Computed values

| formula | system | functional | remark | A_iso(⁷⁵As) [MHz] | ⁷⁵As anisotropic HFCC (A∥ − A_iso)/2 [MHz] |
|---|---|---|---|---|---|
| ZB GaAs | Te replacing As next to the Ga vacancy, charge -1, spin 1/2, about Cs symmetry, nucleus: As with 4 Ga at 2.45 to 2.48 Å, 4.06 Å from the atom with the most spin, mean of 2 alike | DD-PBE0 on HSE06 geometries | sensitive to the k-mesh; the isotropic part lacks core polarization | 14.9 | 18.2 |